First-principles data

- CaIn6Ga (P4/mmm), neutral V_In (site 1 of 2), calculated in a cell of 32 atoms: SG4 density of states N(E) averaged over approximately E_F ± 0.4 eV 0.480 states/eV per atom
- Nb6WRh (I4/mmm), Pt_Rh, sublattice concentration 1/4: HSE06 density of states N(E) averaged over approximately E_F ± 0.4 eV 0.579 states/eV per atom
- Sn2AsSe2 (C2/m): rev-vdW-DF2 density of states N(E) averaged over approximately E_F ± 0.4 eV 0.314 states/eV per atom
- SrAgAlGa5 (P4mm): HSE12s density of states N(E) averaged over approximately E_F ± 0.4 eV 0.243 states/eV per atom
- Nb3Rh (Pm-3n), W_Nb, with 16.7% tungsten: WC density of states N(E) averaged over approximately E_F ± 0.4 eV 0.990 states/eV per atom
- Ti3Ni4 (R-3): HSEsol density of states N(E) averaged over approximately E_F ± 0.4 eV 0.505 states/eV per atom
- Sr3Zn3Al (P-1): PBEsol density of states N(E) averaged over approximately E_F ± 0.4 eV 0.721 states/eV per atom
- Ni2B (I4/mcm), Sc_Ni, sublattice concentration 1/16: HSE06 density of states N(E) averaged over approximately E_F ± 0.4 eV 0.332 states/eV per atom